Computed values

LiSr3Ru2O9 [P-3], neutral Ru vacancy, 45-atom cell, from the pure elements by MACE-MPA-0 (machine-learned potential) -> formation energy 7.14 eV
Cs2 F6 Na1 W1 [Fm-3m, cubic], neutral fluorine vacancy (VF), 30-atom host supercell, chemical potentials taken from the elemental phases by rev-vdW-DF2 (remark: doubtful: it includes the strain energy of another functional's geometry) -> formation energy 5.90 eV
Ba2 Pd1 Pt3 Zn4 [P-4m2, tetragonal], neutral zinc antisite on the platinum site (ZnPt) (4-fold site), 30-atom host supercell, chemical potentials taken from the elemental phases by vdW-DF (remark: doubtful: it includes the strain energy of another functional's geometry) -> formation energy 1.29 eV
In3Al5PAs7 [Pm], neutral As-on-In antisite (site 2 of 3), 32-atom cell, from the pure elements by SCAN (remark: doubtful: it includes the strain energy of another functional's geometry) -> formation energy 1.89 eV
Hf6FeNi [C2/m], neutral H interstitial, 32-atom cell, from the pure elements by r2SCAN -> formation energy -0.67 eV
B4 Co2 Ti1 [Immm, orthorhombic], neutral boron vacancy (VB) (3-fold site), 35-atom host supercell, chemical potentials taken from the elemental phases by PBEsol -> formation energy 2.50 eV
SrMgCu10 [Pmmm], neutral Cu vacancy (site 2 of 5), 24-atom cell, from the pure elements by HSE06 (remark: doubtful: it includes the strain energy of another functional's geometry) -> formation energy 1.01 eV
Au1 K1 Mg1 Se2 [P2/c, monoclinic], neutral magnesium antisite on the gold site (MgAu), 30-atom host supercell, chemical potentials taken from the elemental phases by optPBE-vdW (remark: doubtful: it includes the strain energy of another functional's geometry) -> formation energy -0.48 eV
Ge5 La8 Sb1 [I-4, tetragonal], neutral antimony antisite on the germanium site (SbGe) (site 2 of 2), 28-atom host supercell, chemical potentials taken from the elemental phases by PET-OMAD-S (machine-learned potential) -> formation energy -0.68 eV
Ge2 In3 Mg3 Ni1 [P31m, trigonal], neutral indium vacancy (VIn), 27-atom host supercell, chemical potentials taken from the elemental phases by PET-OMat-S (machine-learned potential) (remark: doubtful: it relaxed to a cell whose proportions differ from the given one's by over 8%) -> formation energy 0.69 eV
Al2 N1 Sc6 [Fm-3m, cubic], neutral scandium vacancy (VSc), 36-atom host supercell, chemical potentials taken from the elemental phases by MACE-MPA-0 (machine-learned potential) -> formation energy 1.85 eV
YRh2As2 [P4/nmm], neutral Y vacancy, 30-atom cell, from the pure elements by HSE06 (remark: doubtful: it includes the strain energy of another functional's geometry) -> formation energy 4.41 eV
Bi1 La2 Te1 [I41/amd, tetragonal], neutral lanthanum self-interstitial (La_i), 32-atom host supercell, chemical potentials taken from the elemental phases by HSE06 (remark: doubtful: it includes the strain energy of another functional's geometry) -> formation energy 4.07 eV
B2 O6 Pb1 Zr1 [R-3, rhombohedral], neutral oxygen vacancy (VO), 30-atom host supercell, chemical potentials taken from the elemental phases by r2SCAN -> formation energy 6.35 eV
BaLa8Ir4 [P-1], neutral La interstitial, 26-atom cell, from the pure elements by r2SCAN -> formation energy 0.86 eV
Nb2 Ta1 Zr1 [P4/mmm, tetragonal], neutral zirconium vacancy (VZr), 32-atom host supercell, chemical potentials taken from the elemental phases by r2SCAN+D3(BJ) -> formation energy 2.79 eV